When an In (101) coating on Mo$_{2}$C (111) is calculated with r2SCAN+rVV10, the interfacial work of separation is 2.46 J m-2, the work of adhesion (limited to the metal's work of cohesion) is 1.03 J m-2, the contact angle (CA) is 0 degrees and the interface distance d$_{int}$ is 1.42 Å.
When the hexagonal Si$_{3}$N$_{4}$ (11$\bar{2}$0)/tetragonal BaMoO$_{4}$ (101) interface is calculated with r2SCAN+rVV10, the interfacial work of separation is 2.22 J m-2, the smallest cross-interface atomic separation is 1.63 Å and the interface dipole (ID) is 2.27 eV.
When the rhombohedral Bi (0001)/tetragonal AlGaAs$_{2}$ (100) [zincblende (110)] interface is calculated with r2SCAN+rVV10 (remark: this method failed a lab check: work of separation), the interfacial work of separation is 0.459 J m-2.
We ran r2SCAN+rVV10 on a Cu (001) coating on HfSiO$_{4}$ (101) (remark: this method failed a lab check: a work of adhesion's change between two substrates) and found that its interfacial work of separation is 1.19 J m-2, its work of adhesion (limited to the metal's work of cohesion) is 1.19 J m-2 and its contact angle (CA) is 114 degrees.
We ran r2SCAN+rVV10 on the cubic AlP (110)/CaFe2O4-type SrIn$_{2}$O$_{4}$ (001) interface and found that its interfacial work of separation is 1.13 J m-2, its smallest cross-interface atomic separation is 1.70 Å and its interface dipole (ID) is 1.32 eV.
We ran r2SCAN+rVV10 on Pmn21 TaIrTe4(001) on P6/mmm LaGa2(10-11) and found that its interfacial work of separation is 0.783 J m-2, its smallest cross-interface atomic separation is 2.85 Å and its junction contact potential is 0.926 eV.
We ran r2SCAN+rVV10 on P63/mmc AuSn(10-10) on P6/mmm SrPd5(10-10) and found that its interfacial work of separation is 3.27 J m-2, its smallest cross-interface atomic separation is 2.52 Å and its junction contact potential is -0.983 eV.
We ran r2SCAN+rVV10 on the tetragonal PrOI (001)/cubic GaAs (110) interface, fit 2 and found that its interfacial work of separation is 0.171 J m-2, its smallest cross-interface atomic separation is 3.74 Å and its interface dipole (ID) is -0.0864 eV.
We ran r2SCAN+rVV10 on F-43m AlP(111)A on Pmn21 Cu2MgSiSe4(010) and found that its interfacial work of separation is 0.841 J m-2, its smallest cross-interface atomic separation is 2.27 Å and its interface dipole (ID) is 0.0829 eV.
We ran r2SCAN+rVV10 on the cubic BAs (110)/rhombohedral YOF (0001) interface and found that its interfacial work of separation is 0.512 J m-2, its smallest cross-interface atomic separation is 1.46 Å and its interface dipole (ID) is 1.61 eV.
We ran r2SCAN+rVV10 on Fm-3m Ca(100) on P-3m1 CaZn2As2(10-11) (remark: this method failed a lab check: work of separation) and found that its interfacial work of separation is 1.35 J m-2.
We ran r2SCAN+rVV10 on the defect chalcopyrite ZnAl$_{2}$Te$_{4}$ (100)/hexagonal InGaO$_{3}$ (11$\bar{2}$0) interface and found that its interfacial work of separation is 0.357 J m-2, its smallest cross-interface atomic separation is 2.93 Å and its interface dipole (ID) is -0.408 eV.
We ran r2SCAN+rVV10 on the tetragonal Fe$_{2}$B (001)/cubic ZrC (100) interface, fit 2 and found that its interfacial work of separation is 2.70 J m-2, its smallest cross-interface atomic separation is 1.58 Å and its junction contact potential is 1.57 eV.
When the tetragonal Nb$_{4}$N$_{5}$ (001)/cubic PbSe (100) interface is calculated with r2SCAN+rVV10 (remark: this method failed a lab check: work of separation), the interfacial work of separation is 0.906 J m-2.
We ran r2SCAN+rVV10 on the tetragonal Ta$_{2}$Si (112)/zinc-blende ZnTe (111)B interface, fit 2 (remark: this method failed a lab check: work of separation) and found that its interfacial work of separation is 1.93 J m-2.
When an Al$_{3}$Sc (111) coating on Ga-terminated Ti$_{2}$GaC (0001) is calculated with r2SCAN+rVV10, the interfacial work of separation is 2.43 J m-2, the work of adhesion (limited to the metal's work of cohesion) is 2.43 J m-2, the contact angle (CA) is 51.8 degrees and the interface distance d$_{int}$ is 2.29 Å.